* PdGa (space group P2₁3): DFT-PBEsol B0 157 GPa
* ScAg2Ga (space group Fm-3m): PET-OMAD-S (machine-learned potential) B0 95 GPa